Calculated properties

* KBePO4 in Pna21, (011) surface: r²SCAN surface energy σ 0.69 J/m^2
* MgZr4N5 in I4/m, (310) surface: DFT-LDA E_vac − EF 2.57 eV
* Ca2V2O7 in P-1, Ag(i) center: r²SCAN binding energy of an extra silver atom to the host lattice -2.62 eV, ΔV on adding one Ag atom 17.5 Å^3, net cell magnetic moment change ΔM for one added Ag atom 1 Bohr magnetons
* Cd2TiO4 (100) in Fd-3m: r²SCAN surface energy σ 0.87 J/m^2
* PbLaO2Cl in I4mm: r2SCAN+rVV10 heat of formation -2.62 eV atom⁻¹
* Au2O(SeO3)2 in Pba2: r2SCAN+D4 G 17 GPa, Young's modulus of elasticity 43 GPa
* Pd5Sn in Cmme, (011) surface: RPBE E_vac − EF 4.67 eV
* pyrochlore Dy2Sn2O7: HSE (remark: without spin-orbit coupling) HSE06 Fermi surface complexity factor for electrons 1, minimum eigenvalue of the electron effective mass tensor at the HSE06 level 0.35 m0, HSE06 conduction-band effective mass in the heavy-mass direction 0.35 m0, smallest HSE06-calculated vertical energy difference between the electron band and the next band near the CB edge 1.82 eV, assured HSE06 conduction-band complexity factor 1, assured DOS mass md* for electrons from HSE06 0.35 m0
* Ba2BiInS5 in Cmc2_1: the Wannier-Mott model (on r2SCAN's masses and permittivity) (remark: by the Wannier-Mott model) theoretical excitonic binding energy entering the optical bandgap 0.12 eV
* wurtz-stannite Ag2CdGeS4: r2SCAN+rVV10 cell volume per atom 22.6 Å3/atom
* B2 PdCu (211): r²SCAN surface energy σ 1.81 J/m^2
* monoclinic GaTe in C2/m, Zn(i) center: the study of a defect (r2SCAN+rVV10, against HSE06's band edges) formation energy of the defect with the Fermi level at mid-gap, under growth conditions that favour it 2.00 eV, interstitial formation energy at mid-gap (elemental reference) 1.76 eV